| formula | theory | remark | computed insulator band gap [eV] |
|---|---|---|---|
| amorphous Si1O1.45N0.36 on Ga2AsP | dielectric-dependent PBE0 | a learned potential made the glass; this method failed its lab check | 7.400 |